First-principles data

Formula & Space group & System & Method & Remark & Lattice thermal conductivity perpendicular to the c axis at 300 K [W m-1 K-1] & κ$_{ph}$(300 K) along c [W m-1 K-1] \\
\hline
4H-SiC & P63mc & Nb on C's site, 4H polytype, quasi-cubic (k) C site, charge +2, 1 unpaired electron, Nb relaxed off the site, no free-carrier scattering, 1e20 defects/cm³ & PBEsol (partly with r2SCAN force constants) + T-matrix and Boltzmann transport & the same calculation in r2SCAN missed its lab check on dopants that give free carriers; the defect's scattering is probably a little low; leaves out scattering by the defect's spin or reorientation; from a small supercell, whose images affect the defect strongly & 126 & 120 \\